Calculated properties

We ran r2SCAN+rVV10 on a vacuum-separated Hf0.5Zr0.5O2 (100) slab containing 8 cation planes and constructed from the tetragonal structure (space group P42/nmc) (indexed with a = 3.6 Å, b = 3.6 Å, c = 5.2 Å, alternating Hf/Zr layers, coverage of 5 H2O per 37 Å² surface cell on each side) (remark: not checked against measurements; some molecules are loosely bound and turn easily; sensitive to the arrangement of H) and found that its mean Bader charge of H2O bound to no cations (at the face with the higher vacuum level) is 0.00 e.